First-principles data

formula & space group & system & theory & remark & mean transverse strain [%] \\
\hline
LN-type O3SnZn & - & +1% uniaxial strain along [11-20] & GGA-PBEsol & - & -0.331 \\
Ga2SSe & P3m1 & +3% uniaxial strain along [1-100] & PBE+D3(BJ) & - & -0.696 \\
Co6MoW & P-6m2 & +1% uniaxial strain along [0001] & GGA-PBE & - & -0.226 \\
Ba2HfO6Ta & P4/mmm & -3.6% uniaxial strain along [001] & GGA-PBE & - & 0.767 \\
Mg4CdZnO6 & P-3m1 & -2% uniaxial strain along [11-20] & GGA-PBEsol & - & 0.501 \\
HgRu2Si & P4/mmm & -2.4% uniaxial strain along [110] & GGA-PBEsol & - & 0.921 \\
BiO6Pb2Ta & R-3 & +1% uniaxial strain along [11-20] & GGA-PBE & - & -0.352 \\
GeO4Si & P321 & -1% uniaxial strain along [0001] & GGA-PBEsol & - & 0.397 \\
Cu2P2Zr & P-3m1 & -1.2% uniaxial strain along [0001] & GGA-PBEsol & doubtful & 0.317 \\
Co4HfSi4Zr & P4/mmm & +3.6% uniaxial strain along [110] & r²SCAN & - & -0.816 \\
wurtzite InSb & - & +2.4% uniaxial strain along [1-100] & GGA-PBE & - & -0.604 \\
C2NbSi & P3m1 & -0.75% uniaxial strain along [1-100] & GGA-PBEsol & - & 0.182 \\
Ge5Si4Sn & I-4m2 & -1% uniaxial strain along [001] & GGA-PBEsol & - & 0.295 \\
Cu2NiZn & P4/mmm & -0.8% uniaxial strain along [110] & GGA-PBE & - & 0.236 \\
Ge5Si5Sn2 & P3m1 & +2% uniaxial strain along [11-20] & GGA-PBE & - & -0.386 \\
Al2N5Sc3 & R-3m & +0.75% uniaxial strain along [11-20] & GGA-PBE & - & -0.158 \\